Calculated properties

Within rev-vdW-DF2, the reaction Ru(cymene)(chd)* + O* → Ru(cyclo[C(CH(CH3)2)CHCHC(CH2)CHCH])(chd)* + OH* on Ru(0001) precovered with 7.5 O per nm² (1.59 nm² cell, chd: 1,3-cyclohexadiene, cymene: p-cymene) (remark: this method missed its lab check on clean surfaces' barriers; it binds differently on the clean surface; the clean surface's cell may differ in width) is found to have a transition-state destabilization relative to the clean surface, both energies referenced to the gas (positive = less stable) of 1.44 eV.
the reaction (CH3)2NNH2* → N(CH3)2* + NH2* on Rh(111) precovered with 1.9 (Cp) per nm² (1.57 nm² cell) was studied in r²SCAN+rVV10//rev-vdW-DF2 (remark: the same calculation in rev-vdW-DF2 missed its lab check on clean surfaces' barriers; the slab's lower magnetic state isn't used; the clean surface's cell may differ in width), where its transition-state destabilization relative to the clean surface, both energies referenced to the gas (positive = less stable) equals 0.39 eV.